| Compound | System | Theory | Remark | out-of-plane IR intensity per cell [km/mol] |
|---|---|---|---|---|
| a-SiO2 surface at a coverage of 4.1 OH/nm² | band of the rock of CH3 bonded to O (2 modes per cell) at the reacting site after the step O-H* + SiMe3(OMe) → O-SiMe2(OMe)* + CH4, 1.5 nm² supercell | rev-vdW-DF2 | not checked against measurements; one small patch, and a learned potential made the glass; the product may have lower forms | 2.6 |